| Crystal | Case | Method | Remark | Binding energy relative to the free atom (positive = bound) [eV] |
|---|---|---|---|---|
| one Ta atom adsorbed on (2×1)-O/W(110) with 1/2 ML O at 3-fold hollow sites | any adsorbate–surface reaction included | r2SCAN+rVV10 | this method missed its lab check; it reacts with the surface, and a lower structure may well be missing | 7.06 |
| a single Pt adatom on θ-TaN(0001), with a full layer of NH in the places of the next N | unreacted with the surface | r2SCAN+rVV10 | this method missed its lab check; the program warned about an electronic state; the slab's magnetism may be an artefact; an idealized termination | 2.00 |